Computed values

Crystal	Method	Remark	Result
cubic Nb3Sn (111)/trigonal MgBe2N2 (0001) interface	r2SCAN+rVV10 with HSE06 band edges	this method failed a lab check: a barrier's change between two metals on one substrate	electron barrier 2.86 eV; hole barrier 2.56 eV
Pbam PbZrO3(001) on I4/mmm Ba2SnO4(001)	r2SCAN+rVV10	-	work of separation 2.60 J/m²; shortest distance across 2.10 Å; interface dipole 1.77 eV
tetragonal AgInSe2 (110)/cubic RbH (110) heterointerface	r2SCAN+rVV10 with HSE06 band edges	-	valence offset (film less substrate) 1.29 eV; conduction offset (film less substrate) -1.73 eV
zircon-type YVO4 (100)/zircon TbVO4 (100) heterointerface	r2SCAN+rVV10 with HSE06 band edges	4f levels left out	valence offset (film less substrate) -0.0130 eV; conduction offset (film less substrate) -0.0142 eV